First-principles data

o-HfO2 (space group Pca21), (Si_{Hf} + Zr_{Hf}) complex, charge -1, spin 1/2, about C1 symmetry, nucleus: Hf with 7 O at 2.11 to 2.25 Å, 3.28 Å from the atom with the most spin | HSE (remark: the electron may be partly the host's own; the isotropic part lacks core polarization) | isotropic hyperfine coupling constant of ¹⁷⁷Hf: 10.8 MHz | ¹⁷⁷Hf anisotropic hyperfine parameter b (A∥ = a + 2b): 0.79 MHz